Computed values

## clean β-Ga₂O₃ (010) surface, ordered monolayer of the amine C6H7N (R-NH2 → RNH2*, R = phenyl), 2-molecule cell, 2.91 molecules/nm²
rev-vdW-DF2 results
remark: this kind of calculation missed its lab check; such tilts were far too large
mean θ_tilt (tail axis to surface normal): 30.5 °